Task: estimate the r2SCAN meta-GGA result for TiNbC2 [P4/mmm].
Answer: quadrupole coupling size (Nb) 9.13 MHz and highest NQR line (Nb) 1.52 MHz

Task: estimate the r2SCAN+rVV10 result for SrLaAuS3 [P2_1/m].
Answer: quadrupole coupling size (La) 19.1 MHz and highest NQR line (La) 4.07 MHz